Calculated properties

Compound & Space group & System & Functional & Remark & Formation energy from the elements [eV per atom] \\
\hline
TiNiSi3 & Cmmm & - & r2SCAN & - & -0.42 \\
tetragonal HfRhIn5 & P4/mmm & - & r2SCAN & - & -0.28 \\
MnPdNi6 & P-6m2 & - & PET-OMat-S (machine-learned potential) & - & -0.02 \\
tetragonal Gd4BiSbS4 & P4/mmm & - & MACE-MPA-0 (machine-learned potential) & - & -1.32 \\
triclinic C50H56F4N4O2 & P-1 & - & r2SCAN+D3(BJ) & doubtful: it includes the strain energy of another functional's geometry & -0.16 \\
orthorhombic BaCu2GeS4 & I222 & - & PET-OMAD-S (machine-learned potential) & - & -0.80 \\
MnPtFe4 & Cmmm & - & PBEsol & - & 0.02 \\
tetragonal TiFeN & P4/nmm & - & SCAN & doubtful: it includes the strain energy of another functional's geometry & -1.25 \\
tetragonal Ni6CuAgIn4 & I4/mmm & - & HSE06 & - & -0.05 \\
monoclinic TiCo2Al5 & P2/m & - & r2SCAN+rVV10 & - & -0.16 \\
tetragonal TaTiN & P4/nmm & - & RPA@r2SCAN & - & -0.82 \\
cubic PdCu4Sn & F-43m & - & r2SCAN & - & -0.06 \\
orthorhombic ordered TiW0.5Mo0.5S4 & Pmm2 & - & HSE06 & doubtful: it includes the strain energy of another functional's geometry & -1.07 \\
orthorhombic CaMg2Pt & Cmcm & - & SCAN & doubtful: it includes the strain energy of another functional's geometry & -0.79 \\
hexagonal Hf3SnC2 & P6_3/mmc & - & r2SCAN & - & -1.01 \\
rhombohedral ordered Ga0.625Al0.375As & R3m & R3m order with 38% unlike pairs & SevenNet-l3i5 (machine-learned potential) & - & -0.41 \\
orthorhombic NaLi2Ba3SbBi2 & Imm2 & - & PBEsol & - & -0.85 \\
monoclinic C5H4N2O2 & P2_1/m & - & HSE06+D3(BJ) & doubtful: it includes the strain energy of another functional's geometry & -0.32 \\
orthorhombic ordered Ba0.5Sr0.5Al2S2Se2 & C222 & - & MACE-MPA-0 (machine-learned potential) & - & -1.38 \\
orthorhombic Nb2Se5 & Pmma & - & PBEsol & - & -0.36 \\
orthorhombic Mn2Li3Au3 & Pmmm & - & r2SCAN & not the ground state & -0.34 \\
orthorhombic Ba2Ni3P3 & Immm & - & r2SCAN & - & -0.78 \\
monoclinic Ca2Au2Cd3 & C2/m & - & BEEF-vdW & - & -0.51 \\
rhombohedral ZnCoCr3AlSe8 & R3m & - & PBEsol & not the ground state & -0.49 \\
orthorhombic ZrVW & Imma & - & LAK & doubtful: it includes the strain energy of another functional's geometry & -0.03 \\
orthorhombic V3C & Pnma & - & AM05 & doubtful: it includes the strain energy of another functional's geometry & -0.39 \\
hexagonal CdSnSeTe & P6_3mc & - & rev-vdW-DF2 & - & -0.27 \\
trigonal KIrS2 & P-3m1 & - & MACE-MPA-0+D3(BJ) (machine-learned potential) & - & -0.81 \\
rhombohedral cadmium hafnate & R3 & R3 order with 88% unlike pairs & r2SCAN & - & -2.81 \\
tetragonal LiLa2AuO2Se2 & P-4m2 & - & PBEsol+D3 & - & -2.33 \\
monoclinic calcium magnesium tungstate & P2_1/c & - & r2SCAN & - & -3.04 \\
rhombohedral AgCS3 & R-3c & - & MACE-MPA-0 (machine-learned potential) & doubtful: it relaxed to a cell whose proportions differ from the given one's by over 8% & 0.19 \\